r²SCAN+rVV10 gives the orthorhombic Pd7Se4 (010)/monoclinic HfS3 (001) interface (remark: this method failed a lab check: work of separation) an ideal work of separation of 1.04 J/m2.
r²SCAN+rVV10 gives the monoclinic InNbO4 (010)/cubic KI (100) interface an ideal work of separation of 0.699 J/m2, a shortest nearest-neighbour distance across the interface of 2.77 angstrom and a dipole potential step across the interface of 1.29 eV.
r²SCAN+rVV10 gives the tetragonal Ca4As2O (001)/hexagonal MoTe2 (0001) interface an ideal work of separation of 0.460 J/m2, a shortest nearest-neighbour distance across the interface of 3.39 angstrom and a dipole potential step across the interface of -0.637 eV.
r²SCAN+rVV10 gives the rhombohedral Bi (0001)/tetragonal Gd2BiO2 (101) interface, fit 3 an ideal work of separation of 0.542 J/m2, a shortest nearest-neighbour distance across the interface of 2.87 angstrom and a work function difference (Bi minus Gd2BiO2) of 2.03 eV.
r²SCAN+rVV10 gives the orthorhombic SiS2 (110)/rhombohedral CdCN2 (01-12) interface an ideal work of separation of 0.234 J/m2, a shortest nearest-neighbour distance across the interface of 3.03 angstrom and a dipole potential step across the interface of -0.281 eV.
r²SCAN+rVV10 gives the tetragonal LaSF (001)/cubic CaS (100) interface an ideal work of separation of 1.15 J/m2, a shortest nearest-neighbour distance across the interface of 2.70 angstrom and a dipole potential step across the interface of 1.61 eV.
r²SCAN+rVV10 predicts that Ia-3 Gd2O3(110) on P42/mnm MgF2(100) has an ideal work of separation of 0.975 J/m2, a shortest nearest-neighbour distance across the interface of 1.95 angstrom and a dipole potential step across the interface of -2.02 eV.
r²SCAN+rVV10 gives the cubic RuAl (110)/cubic K2S (111) interface, fit 3 (remark: this method failed a lab check: work of separation) an ideal work of separation of 0.469 J/m2.
r²SCAN+rVV10 predicts that the rhombohedral Sb2Te2Se (0001)/orthorhombic KCuO2 (010) interface has an ideal work of separation of 0.168 J/m2, a shortest nearest-neighbour distance across the interface of 3.47 angstrom and a dipole potential step across the interface of 1.28 eV.
r²SCAN+rVV10 gives the cubic K2PtCl6 (110)/cubic RuSi (110) interface an ideal work of separation of 0.553 J/m2, a shortest nearest-neighbour distance across the interface of 2.20 angstrom and a dipole potential step across the interface of 0.267 eV.
r²SCAN+rVV10 predicts that the rhombohedral PtCoO2 (01-12)/rhombohedral LiPb (11-20) interface has an ideal work of separation of 2.07 J/m2, a shortest nearest-neighbour distance across the interface of 1.93 angstrom and a work function difference (PtCoO2 minus LiPb) of 1.21 eV.
r²SCAN+rVV10 predicts that the cubic Cs (110)/cubic Al (100) interface has an ideal work of separation of 0.707 J/m2, a shortest nearest-neighbour distance across the interface of 3.48 angstrom and a work function difference (Cs minus Al) of -2.16 eV.